RPA@r2SCAN run on NaBaHgBi in F-43m finished: formation energy from the elements = -0.72 eV/atom
optB86b-vdW run on cubic double perovskite Ba₂ZnUO₆ (remark: doubtful) finished: directional harmonic mean hole mass ⟨1/mh*⟩⁻¹ = 1.395 mₑ
LAK run on BaGa₂P₂O₇ in R32 (remark: doubtful: it includes the strain energy of another functional's geometry) finished: formation energy from the elements = -2.23 eV/atom
HSE12s run on Pb₂Cd₂SnSe₅ in P-1, 1 GPa finished: calculated Eg^dir = 1.400 eV
rVV10 run on C₂₆H₁₀F₄S₄ in P2₁/c, 1 GPa finished: lowest optical-branch frequency at the BZ center (negative for an imaginary mode) = 23.59 cm^-1
rSCAN run on MnFePtNi in P4mm, at 3 GPa (remark: not the ground state) finished: density of states N(E) averaged over approximately EF ± 0.2 eV = 0.767 states/eV per atom, Fermi-surface average of vF = 3.017 10⁵ m/s, spin polarization around the Fermi energy = -64.68 %, maximum spin magnetic moment on a single atom = 3.819 Bohr magnetons
GGA-PBEsol run on Ta₄C₃ in R-3m, fixed Hf₄C₃ cell finished: B0 = 145 GPa
vdW-DF-cx run on MnFe₃N₄ in Pc (remark: doubtful: it includes the strain energy of another functional's geometry) finished: formation energy from the elements = -0.52 eV/atom
PET-OMat-S (machine-learned potential) run on SrCrO2 in P4/mmm (remark: not the ground state) finished: Voigt–Reuss–Hill shear modulus = 74.11 GPa, Hill-averaged Young's modulus = 179.9 GPa, second-order elastic constant C11 = 270.8 GPa, second-order elastic constant C12 = 77.11 GPa, second-order elastic constant C13 = 31.26 GPa, second-order elastic constant C33 = 163.6 GPa
HSE06 hybrid DFT run on Zn₃PdGa₂Al₃ in P-62m finished: calculated bandgap = 0.00 eV
DFT-LDA run on Ca₂ZrO₄ in I4/mmm finished: calculated Eg^dir = 3.298 eV
DFT-LDA run on ZrPo in P6₃/mmc, +1% axial strain in the [1-100] direction finished: density of states N(E) averaged over approximately EF ± 0.2 eV = 0.393 states/eV per atom
HSE06 hybrid DFT run on CdGeMg₂O₄ in Pmm2 finished: calculated Eg^dir = 1.967 eV, median optical transition energy E_med = 5.861 eV
r2SCAN meta-GGA run on PdCuSn₄ in P4/mmm, -0.75% axial strain in the [001] direction finished: a-axis length = 4.589 Å, c-axis lattice parameter = 6.365 Å, crystal density = 7.989 g cm⁻³, average nearest-neighbor distance ⟨dNN⟩ = 2.786 Å, distance from palladium to the closest atom in its first coordination shell = 2.802 Å, longest Pd–neighbour distance in the first coordination sphere = 2.802 Å
HSE06 hybrid DFT run on Zr2Ru3PdSi2Ge in Amm2 (remark: doubtful: the average over energy may be far from the value at the Fermi level itself, and can even change the other way) finished: density of states N(E) averaged over approximately EF ± 0.2 eV = 0.449 states/eV per atom
OFR2 run on HgSbP in R3m (remark: doubtful: it relaxed to a cell whose proportions differ from the given one's by over 8%) finished: formation energy from the elements = 0.12 eV/atom